Simulation summary

With PBE0, we obtain for a neutral Y-on-Mg antisite in hexagonal Mg1 Te4 Y2 in P6̄m2 (28-atom cell) (remark: doubtful) a total spin magnetic moment of the cell of 1 μB.